Simulation summary

a free film of non-polar orthorhombic (Pbcn) HfO2 (with water at a chemical potential of -1.0 eV from a free molecule's energy at 0 K, from bulk and surface energies alone) was studied in one-shot HSE06 on r2SCAN+rVV10 orbitals and geometries (remark: the same calculation in r2SCAN+rVV10 missed its lab check; rough under about 2 nm), where its thickness below which it is more stable than the monoclinic (P21/c) phase (at that phase's density) equals 0.99 nm.